Computed values

compound & system & theory & remark & calculated gap between filled and empty levels [eV] \\
\hline
wolframite-type MoNiO$_{4}$ & Sb substituting for Mo, substitution level 1/4 & PBEsol & not the ground state & 0.000 \\